Task: estimate the r²SCAN+rVV10 result for BaP3 (space group C2/m).
Answer: mean Bader effective charge QB of Ba 1.39 e and mean Bader effective charge QB of P -0.46 e